DFT results

Ti4Pb in I4/m, #87, (1 1 0) face / DFT-r2SCAN / workfunction 4.33 eV